DFT results

Within r2SCAN, H interstitial at the coincidence-site-lattice interface between NiAl(110) and Ta-terminated TaN(0001) with the WC structure (one solute atom per 1.51 nm², matched at 13:20 surface cells, rotated by 16.1°, TaN strained by 1.5% and -0.6%) (remark: not checked against measurements; an idealized interface, with no sites tried inside the TaN; the host has moments that may be an artifact; the conductor would break within itself first) is found to have a free-surface segregation energy from an interstitial site in bulk NiAl (negative if bound), solute on the NiAl fracture surface of -1.20 eV.